Simulation summary

PBE0 predicts that trigonal K₈Li₈Pb₇VF₄₈ in P312 (remark: the magnetic order is undecided) has a magnetization M of 0.01 μ_B/atom.